First-principles data

- amorphous InGaZnO4 with 6.9 OH per nm², Mo atom (in F4HMoO; bonded to 4 F and O, and to 2 O of the surface) of the adsorbed product of the step O-MoF5* + H2O → O-MoF4(OH)* + HF (earlier: MoF6 binds at O-H and loses F as HF), coverage 0.86 per nm²: r2SCAN ΔSCF on r2SCAN+rVV10 geometries (remark: not checked against measurements; one small patch, and a learned potential made the glass; the surface is metastable, as it has a lower form; the product may have lower forms; less sure, as electrons probably drifted into a level that the hole pulls down; less sure for a transition metal in a compound) core-level Mo 3d5/2 binding-energy shift (relative to Mo bonded to 6 F in gaseous MoF6) -4.76 eV, final-state (screening) part of the Mo 3d5/2 shift (relative to Mo bonded to 6 F in gaseous MoF6) -2.40 eV